Calculated properties

atomic F adsorbed on bare monoclinic HfO2(-111), coverage 0.76 per nm² by ωB97M-V//r2SCAN+rVV10 (remark: not checked against measurements) => adsorption energy (negative if bound) -3.03 eV, adsorption energy referenced to half a gas-phase F2 molecule -2.21 eV
N2O adsorbed on α-cristobalite SiO2(101) with 2.4 OSiMe3 and 2.4 OH per nm², coverage 0.61 per nm², intact by r2SCAN+rVV10 (remark: one of several forms of this termination; at best metastable, as a reacted form is lower in r2SCAN+rVV10) => sum of the net atomic Bader charges over the adsorbate -0.01 e, vacuum level shift ΔE_vac due to adsorption -0.02 eV
InGaZnO4 (amorphous, low density, 5.24 g/cm³), O atom (bonded to 1 Ga and 2 Zn; 2.81 Å from the defect) at an O vacancy holding one H (charge +1; as H on metal; the missing O was bonded to 2 Ga and 1 Zn; nearest metals Ga at 1.9 Å, Zn at 2.7 Å, Ga at 3.1 Å, Zn at 3.2 Å and Ga at 3.3 Å) by r²SCAN (remark: such values missed their lab check; a learned potential made the glass) => C_Q (e²qQ/h) of ¹⁷O 4.94 MHz, quadrupole asymmetry parameter η 0.48
In-Ga-Zn oxide (amorphous, 1:3:6 metal atomic ratio), Zn atom (neighbours O at 1.93, 1.95, 2.01 and 2.07 Å; nearest metal Zn at 3.09 Å; 4.46 Å from the defect) at an O vacancy (charge +1; the missing O was bonded to 1 In, 1 Ga and 2 Zn; nearest metals Ga at 1.8 Å, In at 2.0 Å, Zn at 2.1 Å, Zn at 2.1 Å and Zn at 3.5 Å) by HSE06 on r2SCAN geometries (remark: not checked against measurements; a learned potential made the glass; the isotropic part lacks core polarization; this form is never the stable one in HSE06) => isotropic value of the ⁶⁷Zn hyperfine A tensor 13.6 MHz, smallest-magnitude principal component of the zinc-67 hyperfine interaction 12.7 MHz, intermediate-magnitude principal component of the zinc-67 hyperfine interaction 12.8 MHz, principal value of A(⁶⁷Zn) with the largest magnitude 15.5 MHz